Calculated properties

crystal & case & method & remark & binding energy E$_{b}$ of the carbon 1s level with respect to the vacuum level of the surface without adsorbates (calibrated to one measured line) [eV] \\
\hline
dehydrated amorphous SiO$_{2}$ with strained, exposed Si sites and 1.4 free OH/nm² & C atom (in C7H5CoO2; bonded to H, 2 C and Co; one of 5 alike) of reacted CoCp(CO)2 (inserted into a surface Si-O bond), adsorption density 0.69 nm⁻² & r2SCAN ΔSCF on r2SCAN+rVV10 geometries & its lab check passed, but had no case like this; one small patch, and a learned potential made the glass; the surface is metastable, as it has a lower form; other products may be lower & 291.06 \\